CoGa2O4 in Fd-3m, -1% uniaxial strain along [110] by revPBE → computed lowest direct band-gap energy E_dir 0.973 eV
monoclinic WMo7N8 in P2/m, +3% strain along the [100] axis, no transverse cell relaxation by GGA-PBE → ⟨d_NN⟩ 2.180 angstrom, shortest N nearest-neighbour distance 2.160 angstrom, longest center-to-vertex distance in the N coordination polyhedron 2.249 angstrom
orthorhombic Al2AsSb in Pmn2_1, -4.5% strain along the [010] axis, no transverse cell relaxation by HSE → computed lowest direct band-gap energy E_dir 1.430 eV
cubic La2Zn3Sb4 in P-43m, under 1 GPa by LDA → V/N 34.0 Å³/atom
hexagonal In2SeS in P-6m2 by vdW-DF-C09 → lowest Γ-point phonon frequency excluding acoustic modes (imaginary reported as negative) 23.17 cm⁻¹
trigonal In3GaSe3S in P3m1, biaxially strained by +1% in the (0001) plane by PBE+D3(BJ) → ε_⊥ (normal to the (0001) plane) -0.606 %
trigonal In2GaTe2Se in P3m1, biaxially strained by -4.5% in the (0001) plane by LDA → density of states N(E) averaged over approximately E_F ± 0.2 eV 0.398 states/eV per atom
hexagonal TiMo3N4 in P-6m2, +1.6% uniaxial strain parallel to [11-20] by MS2 → density of states N(E) averaged over approximately E_F ± 0.2 eV 0.436 states/eV per atom, strain energy 3.863 meV atom⁻¹, σ_uniaxial (tensile > 0) 7.804 GPa
cubic BaTiO3 in Pm-3m, +1% uniaxial strain along [110] by vdW-DF-cx → effective mass of electrons 0.56 m₀ [observed: BaTiO3 (P4mm): electron mass 6.5 m_e (n-type)]
rhombohedral WSTe in R3m by r2SCAN+D3(BJ) → V/N 21.4 Å³/atom
CuAu-ordered InGaSb2 in P-4m2 by PET-MAD-S 1.6 (machine-learned potential) → V/N 31.9 Å³/atom
monoclinic Al7GaN4P4 in Pm, applied [010]–[001] shear of +4.5% by GGA-PBEsol → strain energy 5.168 meV atom⁻¹, shear stress 2.453 GPa